We ran DFT (PBEsol) on a single Zr adatom on the Nb(110) surface (remark: the same calculation in r2SCAN+rVV10 missed its lab check on metal adatoms) and found that its energy of adsorption from the free atom (negative for stable adsorption) is -6.021 eV.

We ran RPBE on a single N adatom on bare NiSi(010), in the setting Pnma, whose b is the shortest axis (remark: not checked against measurements; the thin slab distorts; the surface is metastable, as it has a lower form) and found that its energy of adsorption from the free atom (negative for stable adsorption) is -5.403 eV.

When a single Mn adatom on bare CoSi2(111), ending in a Si-Co-Si trilayer is calculated with RPBE (remark: the same calculation in r2SCAN+rVV10 missed its lab check on metal adatoms), the energy of adsorption from the free atom (negative for stable adsorption) is -3.929 eV.

We ran DFT (PBEsol) on an individual zinc adatom on the surface of monolayer 1T-HfS2 (remark: the same calculation in r2SCAN+rVV10 missed its lab check on metal adatoms) and found that its energy of adsorption from the free atom (negative for stable adsorption) is -0.233 eV.

We ran RPBE on a lone Ir adatom on 3% biaxially compressed Al(111) (remark: the same calculation in r2SCAN+rVV10 missed its lab check on metal adatoms) and found that its energy of adsorption from the free atom (negative for stable adsorption) is -6.092 eV.

We ran r2SCAN+rVV10 on a single Hf adatom on Ta(100) (remark: this method missed its lab check on metal adatoms) and found that its energy of adsorption from the free atom (negative for stable adsorption) is -5.897 eV.

When a single Ti adatom on the Os(0001) surface is calculated with RPBE (remark: the same calculation in r2SCAN+rVV10 missed its lab check on metal adatoms), the energy of adsorption from the free atom (negative for stable adsorption) is -5.772 eV.

When a single N adatom on bare α-Al2O3(0001) is calculated with HSE06+D3(BJ)//r2SCAN+rVV10 (remark: not checked against measurements), the energy of adsorption from the free atom (negative for stable adsorption) is -0.955 eV.